{"formula": "As2Bi3GaIn4 (100) surface", "sg": "I-4m2", "case": "slab thickness = 9.2 Å", "xc": "LDA", "calculated energy band gap [eV]": 0.00}
{"formula": "Cu2MnSn (100) surface", "sg": "Ama2", "case": "slab thickness = 8.5 Å", "xc": "GGA-PBE", "remark": "not the ground state", "calculated energy band gap [eV]": 0.00}
{"formula": "BiSbI6", "case": "sheet", "xc": "HSE06", "calculated energy band gap [eV]": 2.94}
{"formula": "CdI2-type I2Mg", "sg": "P-3m1", "xc": "GW (G₀W₀@PBEsol)", "calculated energy band gap [eV]": 5.16}